monoclinic Ba2MgAl2As4 (barium magnesium aluminum arsenide) (C2/m, No. 12), O_i (q = 0) defect, supercell size: 36 atoms, reference: pure elements / SevenNet-0 (machine-learned potential) / energy of formation: -2.49 eV
tetragonal Ti2VC3 (titanium vanadium carbide) (I4/mmm, No. 139), (100) surface plane, 9.0 Å slab / DFT (LDA) / DOS within ~0.2 eV of EF: 0.461 states/eV per atom
hexagonal NpI3 (neptunium(III) iodide) (P63/m, No. 176), (0001) surface plane, 9.1 Å slab / DFT-r2SCAN (remark: not the ground state) / magnetization M: 1.00 Bohr magnetons per atom
orthorhombic CsYbI3 (cesium ytterbium iodide) (Pnma, No. 62) / DFT-PBEsol / average volume per atom: 43.4 Å³/atom
monoclinic CrMnSe4 (chromium manganese selenide) (P2/m, No. 10), 2D sheet, 1L / DFT-r2SCAN (remark: doubtful: it includes the strain energy of another functional's geometry) / formation enthalpy: -0.65 eV/atom
hexagonal Ti6CuTe2 (titanium copper telluride) (P-62m, No. 189) / DFT-PBEsol / frequency of the lowest Γ-point optical mode (negative values denote imaginary frequencies): 99.96 cm-1
GaV2C MAX phase, (11-20) surface plane, 5.8 Å slab / r2SCAN+SOC / DOS within ~0.2 eV of EF: 0.496 states/eV per atom
rhombohedral PtTe (platinum telluride) (R-3m, No. 166), Sn_Te defect, site fraction 1/14 / r2SCAN+rVV10 (remark: doubtful) / substitutional energy: 0.26 eV